Computed values

formula  space group  system  method  result
IrPdNi2Si4  Pm  -1% biaxial strain in the (010) plane  DFT-PBEsol  lattice constant a 5.205 Å; lattice constant b 3.448 Å; lattice constant c 5.838 Å; density 8.374 g/cm³; mean distance to the nearest neighbour 2.325 Å; shortest distance from Ni to its first shell of neighbours 2.268 Å
rhombohedral Cd2PI  R3m  uniaxially strained by +1% along [1-100]  DFT-PBEsol  lattice constant a 4.367 Å; lattice constant c 22.58 Å; density 5.152 g/cm³; mean distance to the nearest neighbour 2.587 Å; shortest distance from P to its first shell of neighbours 2.437 Å; longest distance from P to its first shell of neighbours 2.517 Å
monoclinic Ba4SbNbS8  C2/m  uniaxially strained by +1.2% along [010]  DFT-PBE  lattice constant a 16.55 Å; lattice constant b 5.022 Å; lattice constant c 10.02 Å; density 4.273 g/cm³; mean transverse strain -0.248 %
orthorhombic CdZnSiO4  Pmc21  P = 4 GPa  DFT-PBE  lattice constant a 2.859 Å; lattice constant b 5.216 Å; lattice constant c 9.511 Å; density 6.319 g/cm³; mean distance to the nearest neighbour 1.909 Å; mean distance from the Si site to its 6 nearest neighbours 1.840 Å